{"compound": "gas-phase dissociation GaCl(NEt2)⁺ → GaCl + NEt2⁺ (rearranged)", "method": "ωB97M-V//ωB97X-D3(BJ)", "remark": "not checked against measurements; the ion is at best metastable", "dissociation energy at 0 K [eV]": -0.87}
{"compound": "gas-phase dissociation InCl2(OPh)⁺ → InCl2 + OPh⁺", "method": "ωB97M-V//ωB97X-D3(BJ)", "remark": "not checked against measurements", "dissociation energy at 0 K [eV]": 2.89}